Computed values

Lu8Y7BiO24(11-20) slab (P-3m1); r²SCAN; surface energy per unit area 1.3 J m⁻²
C15 HfNi2(110) slab, spin polarisation off; GGA-PBEsol; surface energy per unit area 2.5 J m⁻²
Zr3AsTe3(11-20) slab (P63/m); GGA-PBEsol; surface energy per unit area 0.9 J m⁻²
Ni2AuAl(110) slab (P4/mmm), spin polarisation off; r²SCAN; surface energy per unit area 1.9 J m⁻²
Co3Al3Si(11-20) slab (R-3m); r²SCAN; surface energy per unit area 1.9 J m⁻²
B2 ZrZn(110) slab; r²SCAN; surface energy per unit area 1.9 J m⁻²
YMgCu4(111) slab (F-43m); r²SCAN; surface energy per unit area 1.5 J m⁻²
ordered Hf0.5Ti0.5W2(311) slab (F-43m); r²SCAN; surface energy per unit area 3.2 J m⁻²